Computed values

Crystal & Space group & System & Theory & Remark & Result \\
\hline
monoclinic HfO2 & P21/c & Zr on Hf's site, net spin 0 μB at charge 0 and 1 μB at charge -1 & DFT-r2SCAN & one charge would lose its carrier to a band; from an extrapolated curve; such values missed their lab check & E(q = -1, R_eq of q = 0) − E(q = -1, R_eq of q = -1) 0.48 eV; mean number of phonons emitted (Huang–Rhys factor) on relaxing in charge state -1 from the charge 0 geometry 12 \\
α-quartz silica & P3_221, trigonal & point defect K(i), total magnetic moment 1 μB for q = 0 and 0 μB for q = -1, metastable configuration at q = -1 & DD-r2SCAN & one charge is never the lowest (negative U); such values missed their lab check & E(q = 0, R_eq of q = -1) − E(q = 0, R_eq of q = 0) 2.01 eV; mean number of phonons emitted (Huang–Rhys factor) on relaxing in charge state 0 from the charge -1 geometry 57; accepting-mode phonon energy ħΩ for charge state 0, along the 0/-1 configuration coordinate 31 meV; E(q = -1, R_eq of q = 0) − E(q = -1, R_eq of q = -1) 1.66 eV; mean number of phonons emitted (Huang–Rhys factor) on relaxing in charge state -1 from the charge 0 geometry 50; accepting-mode phonon energy ħΩ for charge state -1, along the 0/-1 configuration coordinate 28 meV \\
β-silicon nitride & - & vanadium on the Si site, spin state with total moment 2 μB for defect charge -1 and 3 μB for defect charge -2 & DFT-r2SCAN & such values missed their lab check & E(q = -1, R_eq of q = -2) − E(q = -1, R_eq of q = -1) 0.67 eV; mean number of phonons emitted (Huang–Rhys factor) on relaxing in charge state -1 from the charge -2 geometry 9.3; accepting-mode phonon energy ħΩ for charge state -1, along the -1/-2 configuration coordinate 60 meV; E(q = -2, R_eq of q = -1) − E(q = -2, R_eq of q = -2) 0.61 eV; mean number of phonons emitted (Huang–Rhys factor) on relaxing in charge state -2 from the charge -1 geometry 9.0; accepting-mode phonon energy ħΩ for charge state -2, along the -1/-2 configuration coordinate 55 meV \\